{"compound": "amorphous HfO2 with 6.7 F per nm²", "system": "C atom (bonded to 3 F and C; one of 2 alike) of intact adsorbed hexafluoroacetylacetone (enol), coverage 0.84 per nm²", "method": "PBEsol ΔSCF on r2SCAN+rVV10 geometries", "remark": "its lab check passed, but had no case like this; one small patch, and a learned potential made the glass; the surface is metastable, as it has a lower form; a bond of the surface opens", "C 1s core-level binding energy (CLBE, from the surface's pre-adsorption vacuum level, aligned to one measured peak) [eV]": 297.35}